Calculated properties

* amorphous In-Zn-O with In:Zn = 1:2, Zn atom (bonded to 5 O; 3.56 Å from the defect) at interstitial H (charge -1; as a hydroxyl; nearest metals In at 2.5 Å, In at 2.6 Å, In at 2.8 Å, In at 2.9 Å and In at 3.3 Å): DFT-r2SCAN (remark: such values missed their lab check; a learned potential made the glass; metals trap two of the electrons, and in HSE06 such forms are almost never as stable as charge +1; includes a lasting rearrangement of the glass) nuclear quadrupole coupling constant C_Q of ⁶⁷Zn 11.6 MHz, quadrupolar asymmetry parameter ηQ 0.72
* non-crystalline In–Ga–Zn oxide with [In]:[Ga]:[Zn] = 1:2:1, Zn atom (bonded to 4 O at 1.92 to 1.99 Å), pristine, quenched model 5: r2SCAN with semicore states (remark: such values missed their lab check; a learned potential made the glass) nuclear quadrupole coupling constant C_Q of ⁶⁷Zn 18.2 MHz
* non-crystalline In–Ga–Zn oxide with [In]:[Ga]:[Zn] = 1:3:6, Zn atom (bonded to 4 O; 2.90 Å from the defect) at an O vacancy with one H 2.5 Å away (charge -1; as H on metal; the missing O was bonded to 1 Ga and 2 Zn; the metals nearest to the vacant site are Zn at 1.3 Å, Ga at 1.7 Å, Ga at 2.8 Å, Zn at 2.9 Å and Zn at 3.4 Å): HSE06 on r2SCAN geometries (remark: such values missed their lab check; a learned potential made the glass; metals trap two of the electrons, and in HSE06 such forms are almost never as stable as charge +1) nuclear quadrupole coupling constant C_Q of ⁶⁷Zn -20.8 MHz
* amorphous Ga-Zn-O with Ga:Zn = 1:2, Zn atom (bonded to 4 O; 3.26 Å from the defect) at an O vacancy holding two H (charge 0; as two H on metals; the missing O was bonded to 1 Ga and 3 Zn; nearest metals Ga at 1.8 Å, Zn at 2.1 Å, Zn at 2.2 Å, Zn at 3.1 Å and Zn at 3.2 Å): LAK on r2SCAN geometries (remark: such values missed their lab check; a learned potential made the glass; includes a lasting rearrangement of the glass) nuclear quadrupole coupling constant C_Q of ⁶⁷Zn 24.1 MHz